Calculated properties

At the PBEsol level, AsIr4Sb3Se4 (R3, No. 146) shows a B0 of 154 GPa. According to LDA, I6K3RbTl2 (C2, No. 5) has a harmonic mean of the directional hole effective masses of 0.739 m₀ and an enthalpy of mixing ΔH_mix from the Immm end members K2TlI3 and Rb2TlI3 of 0.771 meV per atom.